Q: What does ωB97X-D3(BJ) give for gaseous VEtCl3⁻ (triplet, anion of: trichloro(ethyl)vanadium)?
A: The center–ligand internuclear distance R(V–C) is 2.036 Å, the center–ligand internuclear distance R(V–Cl) is 2.269 Å, the angle C-V-Cl is 106 deg and the Cl-V-Cl bond angle is 113 deg.

Q: What does PBE0-D3(BJ) give for gaseous V(iPr)4?
A: The V-C bond length (central atom to ligand) is 2.019 Å, the partial charge on the central V from IAO population analysis is 1.23 e and the q(V) of the central atom from Bader analysis is 1.66 e.